A neutral Se-on-S antisite (next to 1 Ga and 2 In) in In4Ga4S3Se5 [Pm] (32-atom cell) was studied in PBE+D3(BJ), where its average outward displacement of the defect's nearest neighbors equals 0.033 Å and its maximum atomic displacement in the host lattice equals 0.043 Å.
A neutral vacancy on the zinc sublattice (V_Zn) in ordered Cd₀.₆Hg₀.₂Zn₀.₂Se [Cm] (40-site supercell) was studied in r2SCAN, where its average outward displacement of the defect's nearest neighbors equals -0.088 Å and its maximum atomic displacement in the host lattice equals 0.373 Å.
A neutral vacancy on the hafnium sublattice (V_Hf) in ordered Hf₀.₅Zr₀.₅O₂ [P4̄m2] (24-site supercell) was studied in PBE, where its average outward displacement of the defect's nearest neighbors equals 0.111 Å and its maximum atomic displacement in the host lattice equals 0.205 Å.
Within r2SCAN, neutral antisite antimony on the aluminum sublattice (Sb_Al) (site 2 of 3) in Al₃As₅Ga₃Sb [P1] (24-site supercell) is found to have an average outward displacement of the defect's nearest neighbors of 0.255 Å and a maximum atomic displacement in the host lattice of 0.946 Å.
A neutral vacancy on the aluminum sublattice (V_Al) in Al₂AsO₈P [I4̄] (24-site supercell) was studied in PBEsol, where its average outward displacement of the defect's nearest neighbors equals -0.040 Å and its maximum atomic displacement in the host lattice equals 0.834 Å.
A neutral vacancy on the silicon sublattice (V_Si) (site 3 of 6) in ordered Ge₀.₄Si₀.₆ [Imm2] (30-site supercell) was studied in PBE, where its average outward displacement of the defect's nearest neighbors equals -0.143 Å and its maximum atomic displacement in the host lattice equals 0.212 Å.
Neutral antisite silver on the copper sublattice (Ag_Cu) (next to 2 Ag, 4 Al and 6 Pt) in AgAl₃Cu₃Pt₅ [P2/m] (24-site supercell) was studied in PBEsol, where its average outward displacement of the defect's nearest neighbors equals 0.045 Å and its maximum atomic displacement in the host lattice equals 0.133 Å.
A neutral vacancy on the sulfur sublattice (V_S) (site 2 of 2) in ordered Cd₀.₇₅Zn₀.₂₅S₀.₇₅Se₀.₂₅ [Ima2] (32-site supercell) was studied in PBEsol, where its average outward displacement of the defect's nearest neighbors equals -0.197 Å and its maximum atomic displacement in the host lattice equals 0.712 Å.
Within r2SCAN, neutral antisite sodium on the titanium sublattice (Na_Ti) (6-fold site) in BiNaO₆Ti₂ [R3] (30-site supercell) is found to have an average outward displacement of the defect's nearest neighbors of 0.257 Å and a maximum atomic displacement in the host lattice of 0.553 Å.
Within r²SCAN+D3(BJ), neutral antisite antimony on the tellurium sublattice (Sb_Te) (site 1 of 4) in SSb₆Se₂Te₆ [Cm] (30-site supercell) is found to have an average outward displacement of the defect's nearest neighbors of -0.100 Å and a maximum atomic displacement in the host lattice of 0.203 Å.
Within PBEsol, a neutral Ge vacancy (6-fold site) in Sn2Ge3SiN8 [C2/m] (28-atom cell) is found to have an average outward displacement of the defect's nearest neighbors of 0.093 Å and a maximum atomic displacement in the host lattice of 0.251 Å.
A neutral vacancy on the phosphorus sublattice (V_P) in Ag₆As₄Na₃P₂Sc₃ [P321] (36-site supercell) was studied in PBE, where its average outward displacement of the defect's nearest neighbors equals -0.080 Å and its maximum atomic displacement in the host lattice equals 0.215 Å.
Within r2SCAN, neutral antisite gold on the scandium sublattice (Au_Sc) in AuGeSc [P6₃mc] (36-site supercell) is found to have an average outward displacement of the defect's nearest neighbors of -0.005 Å and a maximum atomic displacement in the host lattice of 0.121 Å.
Within PBE+D3(BJ), a neutral vacancy on the selenium sublattice (V_Se) (site 4 of 4) in ordered In₀.₂₅Ga₀.₇₅Se [P3m1] (32-site supercell) is found to have an average outward displacement of the defect's nearest neighbors of -0.177 Å and a maximum atomic displacement in the host lattice of 0.179 Å.
A neutral vacancy on the magnesium sublattice (V_Mg) (site 2 of 2) in ordered Mg₀.₅Cd₀.₂₅Hg₀.₂₅Te [Pm] (32-site supercell) was studied in r2SCAN, where its average outward displacement of the defect's nearest neighbors equals -0.182 Å and its maximum atomic displacement in the host lattice equals 0.269 Å.
A neutral Al vacancy in Pt5AlP [P4/mmm] (28-atom cell) was studied in PBEsol, where its average outward displacement of the defect's nearest neighbors equals -0.009 Å and its maximum atomic displacement in the host lattice equals 0.022 Å.
A neutral vacancy on the gallium sublattice (V_Ga) (site 3 of 3) in ordered Ga₀.₅Al₀.₅N [P3m1] (48-site supercell) was studied in PBE, where its average outward displacement of the defect's nearest neighbors equals 0.179 Å and its maximum atomic displacement in the host lattice equals 0.238 Å.
Neutral antisite zirconium on the niobium sublattice (Zr_Nb) in C₄NbZr₃ [R3̄m] (32-site supercell) was studied in PBE, where its average outward displacement of the defect's nearest neighbors equals 0.043 Å and its maximum atomic displacement in the host lattice equals 0.043 Å.
A neutral vacancy on the barium sublattice (V_Ba) in ordered BaZr₀.₅Ti₀.₅O₃ [Fm3̄m] (40-site supercell) was studied in PBEsol, where its average outward displacement of the defect's nearest neighbors equals 0.078 Å and its maximum atomic displacement in the host lattice equals 0.080 Å.
Within r²SCAN+D3(BJ), a neutral Hf vacancy (next to 3 S and 3 Se) in HfSSe [Cm] (27-atom cell) is found to have an average outward displacement of the defect's nearest neighbors of -0.266 Å and a maximum atomic displacement in the host lattice of 1.977 Å.
Neutral antisite aluminum on the scandium sublattice (Al_Sc) in AlInLuO₆Sc [R3] (40-site supercell) was studied in r2SCAN, where its average outward displacement of the defect's nearest neighbors equals -0.134 Å and its maximum atomic displacement in the host lattice equals 0.173 Å.
A neutral vacancy on the indium sublattice (V_In) in CuPt-ordered In₀.₅Ga₀.₅As (28-site supercell) was studied in PBEsol, where its average outward displacement of the defect's nearest neighbors equals -0.432 Å and its maximum atomic displacement in the host lattice equals 0.511 Å.
A neutral vacancy on the indium sublattice (V_In) (site 1 of 2) in ordered Sc₀.₂₅In₀.₅Ga₀.₂₅N [P3m1] (32-site supercell) was studied in PBEsol, where its average outward displacement of the defect's nearest neighbors equals 0.151 Å and its maximum atomic displacement in the host lattice equals 0.231 Å.
A neutral vacancy on the hafnium sublattice (V_Hf) (site 1 of 2) in ordered Hf₀.₅Zr₀.₂₅Ti₀.₂₅O₂ [Pm] (24-site supercell) was studied in PBEsol, where its average outward displacement of the defect's nearest neighbors equals 0.229 Å and its maximum atomic displacement in the host lattice equals 1.352 Å.
Within PBEsol, a neutral vacancy on the sulfur sublattice (V_S) (site 6 of 7) in ordered MgS₀.₈₇₅Se₀.₁₂₅ [P3m1] (48-site supercell) is found to have an average outward displacement of the defect's nearest neighbors of -0.222 Å and a maximum atomic displacement in the host lattice of 0.307 Å.
A neutral vacancy on the niobium sublattice (V_Nb) in NbP [I4₁md] (biaxially strained by +1% in the (001) plane, cell of 36 atoms) was studied in PBEsol, where its average outward displacement of the defect's nearest neighbors equals -0.032 Å and its maximum atomic displacement in the host lattice equals 0.083 Å.
Neutral antisite antimony on the aluminum sublattice (Sb_Al) (site 1 of 2) in ordered Ga₀.₂Al₀.₈Sb [Imm2] (30-site supercell) was studied in r2SCAN, where its average outward displacement of the defect's nearest neighbors equals 0.268 Å and its maximum atomic displacement in the host lattice equals 0.331 Å.
Within PBE, a neutral vacancy on the oxygen sublattice (V_O) (site 3 of 3) in n = 2 Ruddlesden–Popper O₇Sr₃Ti₂ (48-site supercell) is found to have an average outward displacement of the defect's nearest neighbors of 0.241 Å and a maximum atomic displacement in the host lattice of 0.241 Å.
Within PBEsol, a neutral Zr vacancy in ZrVN2 [P-3m1] (under -4.5% of biaxial strain in the (0001) plane (on the ordered crystal's own axes), 36-atom cell) is found to have an average outward displacement of the defect's nearest neighbors of 0.045 Å and a maximum atomic displacement in the host lattice of 0.127 Å.
A neutral In vacancy (site 1 of 2) in YIn2GaO6 [R3] (40-atom cell) was studied in PBE, where its average outward displacement of the defect's nearest neighbors equals 0.227 Å and its maximum atomic displacement in the host lattice equals 0.368 Å.
Within PBE, neutral antisite calcium on the silicon sublattice (Ca_Si) in CaSi₂ [P4₃32] (24-site supercell) is found to have an average outward displacement of the defect's nearest neighbors of 0.238 Å and a maximum atomic displacement in the host lattice of 0.775 Å.
Neutral antisite scandium on the yttrium sublattice (Sc_Y) (site 3 of 3) in GaN₆Sc₂Y₃ [P3m1] (36-site supercell) was studied in PBEsol, where its average outward displacement of the defect's nearest neighbors equals -0.070 Å and its maximum atomic displacement in the host lattice equals 0.082 Å.